ZB InP, Ag substitutional on In (Ag_{In}), in the q = -2 charge state / DFT-PBEsol / Ag self-force constant (same in all directions) 5.1 eV/Å²
oxygen vacancy near the a-ZrO2/a-SiO2 interface, 0.3 Å into the amorphous ZrO2 from interface 1, total charge +1, reaction: H in the O vacancy → the vacancy + H on a nearby anion / r2SCAN + transition-state theory with a kT/h prefactor (remark: one path at one site in one model; may include a change elsewhere in the stack; not checked against measurements) / log10 of the ZPE-corrected forward rate constant in s⁻¹ at 125 °C -12.5 / log10 of the ZPE-corrected forward rate constant in s⁻¹ at 400 °C -1.9
N occupying the oxygen site in amorphous 1:1:2 In-Ga-Zn oxide, O position with first-shell Ga at 1.86, 1.88 Å and Zn at 1.99 Å in the undefected host, EF at the CB minimum, (1/2)N2 and (1/2)O2 as energy references / HISS (remark: a learned potential made the glass; not checked against measurements, and a related check on crystals missed; one site in one model; includes a lasting rearrangement of the glass) / formation energy in charge state +1 6.69 eV
cubic Sc2O3, Cr substitutional on Sc (Cr_{Sc}), at the 8a Wyckoff position with 6 O nearest neighbours, average distance 2.12 Å / DFT-HSE06 / distance between Cr and its nearest neighbor O in the -1 charge state 2.09 Å / distance of the Cr atom from the lattice site, charge -1 0.00 Å